First-principles data

* the reactant complex of the gas-phase oxidative addition RhCp + HBr → RhHCpBr, triplet: ωB97X-D3(BJ) Br–H distance (bond broken in the reaction) 1.43 angstrom, bromine-hydrogen bond order from Mayer analysis for the bond that the reaction breaks 0.94, Rh-Br bond distance (bond that forms during the reaction) 2.52 angstrom, MBO(Rh–Br) for the bond formed during the reaction 0.43, Rh-H bond distance (bond that forms during the reaction) 3.24 angstrom, MBO(Rh–H) for the bond formed during the reaction 0.00
* Mo(110)-(2×1)-O (θ = 1/2, 3-fold hollow sites), surface Mo atom (bonded to O and 10 Mo, and to N of the adsorbate; 1.0 Å below the adsorbate-free surface's top heavy atom) beside intact adsorbed Ti(NMe2)4, at a coverage of 0.89/nm²: r²SCAN ΔSCF on r²SCAN+rVV10 geometries (remark: its lab check passed, but had no case like this; at best metastable, as a reacted form is lower) Mo 3d5/2 core-level binding energy (CLBE, Fermi-level reference, aligned to one measured peak) 228.21 eV, molybdenum 3d5/2 core-electron binding energy shift (ΔCEBE) from the same level in the substrate 0.31 eV, initial-state component of the Mo 3d5/2 binding energy shift with respect to the substrate line 0.45 eV, final-state term of ΔEB(Mo 3d5/2) relative to the substrate peak -0.14 eV
* bixbyite In2O3 in Ia-3, Te on O's site, in its lowest form at each charge: DD-r²SCAN (remark: not checked against measurements) relaxation volume for q = +2, EF at the VBM 22.9 Å3, ΔV_rel (q = +2, EF = EC) 34.3 Å3, lowest (most negative or least positive) strain derivative of the formation energy among defect orientations, (001) biaxial tension, charge state +2, Fermi level at the valence band maximum -338 meV/%, biaxial strain coefficient of the defect formation energy ((001) plane, tensile positive), highest value over all orientations, charge state +2, Fermi energy at the valence-band edge -138 meV/%, strain derivative of the defect formation energy for uniaxial stress along [110] (tensile strain positive), charge state +2, EF at the VBM, minimum over defect orientations -158 meV/%, strain coefficient of the formation energy (tension positive) for uniaxial loading along [110] with free lateral relaxation, most positive over orientations, charge +2, Fermi level at EV -21 meV/%
* initially bare Cu(111), then modified (added H: 9.1 per nm²), recoil ejection of CuH from the surface, kick along the outward normal to the group CuH as a whole with ligands that it shared with its neighbours, which has 9 Cu-Cu, 1 Cu-H and 2 H-Cu bonds to the surface and whose Cu lies 0.93 Å below the highest atom, 0.66 nm² cell at 0 K, one trajectory after a recoil of 5.359 eV, the departing fragment being the kicked atoms with any ligands that hung on them, less any that have broken away: r²SCAN molecular dynamics upward displacement of the departing fragment at t = 13.99 fs 0.55 angstrom, upward displacement of the departing fragment at t = 27.11 fs 1.04 angstrom, upward displacement of the departing fragment at t = 40.23 fs 1.51 angstrom, upward displacement of the departing fragment at t = 55.63 fs 2.01 angstrom, upward displacement of the departing fragment at t = 75.43 fs 2.53 angstrom, upward displacement of the departing fragment at t = 99.63 fs 3.02 angstrom
* a-InGaZnO4 (6.9 OH/nm²), C atom (in C2H7GaNO; bonded to 3 H and N; one of 2 alike) of the adsorbed product of the step O-Ga(NMe2)2* + H2O → O-Ga(NMe2)(OH)* + HNMe2 (earlier: Ga(NMe2)3 monomer binds at O-H and loses NMe2 as HNMe2), at a coverage of 0.86/nm²: PBEsol ΔSCF on r²SCAN+rVV10 geometries (remark: not checked against measurements; one small patch, and a learned potential made the glass; the surface is metastable, as it has a lower form; the product may have lower forms) core-level C 1s binding-energy shift (relative to C bonded to 3 H and N in gaseous Ga(NMe2)3) -0.22 eV
* gaseous V(NtBu)F3, name: (tert-butylimido)trifluorovanadium: binary-encounter-Bethe (BEB) theory on G0W0 levels//ωB97X-D3(BJ) (remark: not checked against measurements) total cross section for ionization by electron impact at 12 eV 0.134 Å², total cross section for ionization by electron impact at 15 eV 1.01 Å², total cross section for ionization by electron impact at 20 eV 4.81 Å², total cross section for ionization by electron impact at 30 eV 11.0 Å², total cross section for ionization by electron impact at 50 eV 16.9 Å², total cross section for ionization by electron impact at 70 eV 18.8 Å²
* reaction Ir(hfac)(CO)2* → Ir(hfac)(CO)* + CO* on Ir(211) precovered with 7.7 CO per nm², 1.82 nm² cell, hfac: hexafluoroacetylacetonate: harmonic transition-state theory on RPBE//rev-vdW-DF2 (remark: may be too fast, as any rise to the separated fragments isn't counted) log10(sr) at 300 °C, with sr the reactive sticking coefficient without blocking by the layer -34.0
* Ga-Zn-O in the amorphous phase (Ga:Zn at. ratio 5:1), Ga atom (with a share of the trapped electrons; neighbours O at 1.94, 1.96 and 1.99 Å; nearest metal Zn at 2.49 Å; 2.6 Å from the defect) at interstitial H (charge -1; as a hydroxyl; nearest metals Ga at 2.4 Å, Ga at 2.5 Å, Ga at 2.5 Å, Ga at 2.6 Å and Zn at 2.6 Å): LAK ΔSCF on r²SCAN geometries (remark: not checked against measurements; a learned potential made the glass; metals trap two of the electrons; includes a lasting rearrangement of the glass; without the cell's charged background, about 0.2 eV higher per unit of positive charge) ΔBE(Ga 2p) relative to the Ga mean in the defect-free film -0.30 eV
* MoSi2 in I4/mmm, Cl migration by the interstitial mechanism, on the way Cl takes a site of Si and pushes that atom out, at the highest saddle for diffusion in three dimensions, Cl next to 4 Si and 2 Mo, host Si displaced off the lattice sites: DFT (r2SCAN) d_min(Cl-Si) 2.12 angstrom, d_min(Cl-Mo) 2.46 angstrom, distance from Cl to the nearest ideal Si lattice site (vacant) 1.40 angstrom, jump length λ of the chlorine atom 1.80 angstrom
* SiC in P63mc, wurtzite structure, in shear on (0001) along [2-1-10], other stresses relaxed: DFT (r2SCAN) interatomic distance of the most elongated Si-C neighbor pair at 17.5% applied shear strain 1.942 angstrom, interatomic distance of the most elongated Si-C neighbor pair at 21% applied shear strain 1.955 angstrom, interatomic distance of the most elongated Si-C neighbor pair at 24.5% applied shear strain 1.968 angstrom, interatomic distance of the most elongated Si-C neighbor pair at 28% applied shear strain 1.980 angstrom, interatomic distance of the most elongated Si-C neighbor pair at 31.5% applied shear strain 1.988 angstrom, interatomic distance of the most elongated Si-C neighbor pair at 35% applied shear strain 1.995 angstrom
* a shorted capacitor of wurtzite Zn0.67Mg0.33O (0001) between Ru(0001) electrodes, 8 cation planes thick, ordered alloy with zigzag chains of the rarer cation, hcp Ru strained to fit the film, abrupt single-domain model, planes counted from the interface that the polarization points away from: r²SCAN+rVV10 (remark: not checked against measurements) avg. cation Bader charge, cation plane no. 1 1.39 e, avg. cation Bader charge, cation plane no. 2 1.40 e, avg. cation Bader charge, cation plane no. 3 1.41 e, avg. cation Bader charge, cation plane no. 4 1.41 e, avg. cation Bader charge, cation plane no. 5 1.41 e, avg. cation Bader charge, cation plane no. 6 1.41 e
* silanol-terminated SiO2(101) in the α-cristobalite structure, αOH = 4.9 OH/nm² (single silanols only), reaction O-Ru(EtCp)* + O3 → O-Ru(EtCpO3)* (oxidant's insertion; following O-H* + Ru(EtCp)(dmpd) → O-Ru(EtCp)* + Hdmpd; the grafted Ru is bonded to one O and one OH of the surface; dmpd = 2,4-dimethylpentadienyl), slab model with a 1.63 nm² lateral cell: RPBE//r²SCAN+rVV10 (remark: not checked against measurements; a spin crossing wasn't calculated; its electronic state is in doubt; one determinant describes ozone poorly) apparent activation energy (TS relative to the separated reactants) 0.45 eV, reverse barrier (largest rise from a minimum to a saddle) 0.59 eV
* gas-phase dissociation NbPhF4 → NbF4 + Ph: B2GP-PLYP-D3(BJ)//ωB97X-D3(BJ) (remark: not checked against measurements) BDE(0 K) 2.98 eV
* monoclinic HfO2 in P21/c, Nb-S pair (Nb_{Hf}–S_{O}), charge 0, spin 1/2, on the O site with 3 Hf at a mean 2.08 Å, about C1 symmetry, nucleus: S with 1 Nb at 2.31 Å and 2 Hf at 2.38 to 2.53 Å, part of the defect, 2.31 Å from the atom with the most spin: DD-PBE0 on HSE06 geometries (remark: the sign means little, as η is near 1) CQ(³³S) -7.33 MHz
* one Ne atom on free-standing graphene with a trivacancy: RPBE-D3(0) on r²SCAN+rVV10 geometries (remark: r2SCAN+rVV10 missed its lab check on the few such cases measured) E_ads (physisorption, negative = bound) -0.035 eV
* acetylacetone (Hacac) adsorbed on the Rh(100) surface, Hacac: acetylacetone (enol): rev-vdW-DF2 ΔE_ZPE upon adsorption -0.03 eV, net Bader charge of the adsorbate -0.43 e, ΔΦ_ads at an area of 1.16 nm² per adsorbate -0.72 eV, largest harmonic frequency of the adsorbed species 3068 cm⁻¹
* InAlP2 in P-4m2, Sr-on-In substitution (Sr_{In}), Δμi = 0 for all elements, relative to the elemental phases: rev-vdW-DF2 with HSE06 band edges (remark: not checked against measurements) formation energy (EF = Eg/2) 0.23 eV, preferred defect charge q with the electron chemical potential at mid-gap -1 e
* gas-phase protolysis Pt(CH3O)(MeCp)(CH3)2 + CH3OH → Pt(CH3O)2(MeCp)(CH3) + CH4: PW6B95-D3(BJ)//ωB97X-D3(BJ) (remark: the same calculation in ωB97M-V missed its lab check on activation energies; part of the path wasn't followed, so the barrier may be higher) enthalpy of activation at 298 K (singlet pathway, from separated reactants) 165.1 kJ mol⁻¹
* hydroxylated monoclinic ZrO2(001) surface (7.5 bridging OH/nm²), N atom (in C8H26HfN4; bonded to 2 C and Hf; one of 2 alike) of reacted Hf(NMe2)4 (turned into C8H26HfN4 (with H2 from the slab, on O)), at a coverage of 0.93/nm²: r²SCAN ΔSCF on r²SCAN+rVV10 geometries (remark: not checked against measurements; other products may be lower) N 1s CLS vs. the N site with one Hf and 2 C as bonded neighbours in gas-phase TDMAHf -0.31 eV, N 1s core-level shift in the initial-state approximation, referenced to N bonded to 2 C and Hf in gas-phase Hf[N(CH3)2]4 0.63 eV, N 1s final-state shift referenced to N bonded to 2 C and Hf in gaseous TDMAHf -0.94 eV
* F on O's site in amorphous Ga-Zn oxide (Ga:Zn = 2:1), at an O site originally bonded to Ga at 1.80 Å, Ga at 1.84 Å, Zn at 2.13 Å: HISS (remark: a learned potential made the glass; not checked against measurements; one site in one model; one of its charges may have a lower form; the ion has left its site, so it's more like an interstitial near a neutral vacancy) (+/-) CTL below the CBM 0.18 eV
* transition state for conversion of SiF(OH)3 and H2O into Si(OH)4 and HF by homogeneous vapor-phase protonolysis, on the singlet surface: ωB97X-D3(BJ) breaking silicon–fluorine bond distance 2.05 angstrom, Si–F Mayer BO (bond being broken) 0.49, breaking hydrogen–oxygen bond distance 1.08 angstrom, H–O Mayer BO (bond being broken) 0.67, distance between the Si and O atoms of the bond being made 1.80 angstrom, MBO of the forming Si–O bond 0.78
* an O vacancy with added 2 H near the interface of orthorhombic Hf0.5Zr0.5O2(100) on amorphous SiO2, 0.6 Å into the amorphous SiO2 from interface 1: DFT (r2SCAN) (remark: one site in one model; the same calculation in HSE06 missed its lab check) trap level Et(+2/0) referenced to EV of orthorhombic Hf0.5Zr0.5O2 3.11 eV
* ZrSi2 in Cmcm, dissolved Sb, rich limits set by the pure elements or spontaneous vacancies, ignoring other compounds: PBEsol on r²SCAN geometries (remark: not checked against measurements) equilibrium Ea for interstitial diffusion from the ground-state site, Zr-rich 6.41 eV, equilibrium Ea for interstitial diffusion from the ground-state site, Si-rich 5.27 eV
* the reaction Ta(CH3O)5(NH)* → Ta(CH3O)5* + NH* on N-terminated ε-TaN(10-11): harmonic transition-state theory on rev-vdW-DF2 (remark: this method missed its lab check on barriers; a much lower path may exist) 200 °C forward rate constant, log10(k/s⁻¹) -5.2, 300 °C forward rate constant, log10(k/s⁻¹) -1.8, 400 °C forward rate constant, log10(k/s⁻¹) 0.6, log10 of the site-normalized backward rate constant in s⁻¹ at unit coverages, 300 °C -11.1